| Formula | Space group | Case | Method | Remark | net magnetic moment of the simulation cell (spin only) [μB] | Maximum atom-resolved spin moment [μB] |
|---|---|---|---|---|---|---|
| HfS3 | No. 11 | Ga incorporated on the Hf sublattice (Ga_Hf), substitution level 1/8 | r2SCAN+D3(BJ) | - | 1 | 0.141 |
| Cd2HgS3 | No. 8 | Cu incorporated on the Cd sublattice (Cu_Cd) (site 4 of 4), substitution level 1/12 | r²SCAN | doubtful: the moment doesn't fit the electron count, so bands are partly filled on this k-mesh | 0.750 | 0.275 |
| ordered In0.4Ga0.6P | No. 5 | neutral P self-interstitial (P_i), 30-atom supercell | r²SCAN | - | 1 | 0.220 |
| Bi2S3O12 | No. 15 | P incorporated on the O sublattice (P_O) (site 3 of 6), substitution level 1/24 | r²SCAN | - | 1 | 0.423 |